## intermetallic Hf2CuIn (P4/mmm)
HISS results
elastic constant C13: 111.1 GPa
elastic constant C33: 134.8 GPa
elastic constant C44: 58.64 GPa
Poisson's ratio (Hill average): 0.352
longitudinal speed of sound in a polycrystal: 3.847 km/s
transverse speed of sound in a polycrystal: 1.837 km/s

## rubidium yttrium indium chloride (RbYIn2Cl6) (R3)
PBEsol results
elastic constant C13: 11.26 GPa
elastic constant C33: 12.00 GPa
elastic constant C44: 5.25 GPa
Poisson's ratio (Hill average): 0.404
longitudinal speed of sound in a polycrystal: 2.419 km/s
transverse speed of sound in a polycrystal: 0.970 km/s

## In5AlP4As2 (P3m1)
PBEsol results
elastic constant C13: 35.44 GPa
elastic constant C33: 130.6 GPa
elastic constant C44: 25.82 GPa
Poisson's ratio (Hill average): 0.293
Vickers hardness (empirical estimate): 4.759 GPa
longitudinal speed of sound in a polycrystal: 4.748 km/s

## yttrium cobalt phosphide (YCo2P2) (I4/mmm)
HSE06 results
elastic constant C13: 105.8 GPa
elastic constant C33: 293.6 GPa
elastic constant C44: 137.4 GPa
largest spin moment on one atom: 1.044 μB
Poisson's ratio (Hill average): 0.209
longitudinal speed of sound in a polycrystal: 7.050 km/s